DFT results

Task: estimate the r2SCAN+U result for GdCu3Fe4O12 [Im-3, cubic] (at 600 K).
Answer: median free path (heat carriers) 16 nm, median speed (heat carriers) 3.6 km/s and median lifetime (heat carriers) 4.6 ps

Q: What does r2SCAN + spin-orbit coupling give for Sr5Si2N6 [C2/c]?
A: The undoped Seebeck coefficient (best conducting, 900 K) is -442 μV/K, the undoped Seebeck coefficient (second, 900 K) is -953 μV/K and the undoped Seebeck coefficient (third, 900 K) is -752 μV/K.

Q: What does r2SCAN + spin-orbit coupling give for RaMn(CO3)F2 [P63/m]?
A: The orbital moments (spins along c, Mn) is 0.001 μB and the orbital moments (spins along a, Mn) is 0.002 μB.

Task: estimate the r2SCAN + spin-orbit coupling result for electrons in YAgO2 [P63/mmc].
Answer: Seebeck coefficient at 300 K (doping 1e+21 per cm³) -27 μV/K